Calculated properties

| Formula | Space group | Theory | Remark | Energy of mixing ΔE$_{mix}$ (reference states: KF and KH, both in space group Fm-3m) [meV/atom] |
|---|---|---|---|---|
| K2HF | P4/mmm | hybrid DFT (HSE06) | doubtful: it includes the strain energy of another functional's geometry | 7.511 |